We ran r²SCAN on Ru4IrNiAl4 (P4mm, No. 99) and found that its N(E) within ~0.2 eV of E$_F$ is 0.759 states/eV per atom.
When a (1 0 0)-oriented surface of PdCu$_3$ intermetallic (I4/mmm) (t$_{film}$ = 7.4 Å) is calculated with HISS+SOC, the N(E) within ~0.2 eV of E$_F$ is 0.212 states/eV per atom.